Simulation summary

At the r²SCAN+D3(BJ) level, InGaPSb (P3m1) shows a density of states within about 0.4 eV of the Fermi level of 0.141 states/eV per atom.

At the PBEsol level, Zn substituting for Cu in hcp Cu (P63/mmc) (under -1.2% of biaxial strain in the (0001) plane, 6.25% Zn) shows a density of states within about 0.4 eV of the Fermi level of 0.311 states/eV per atom.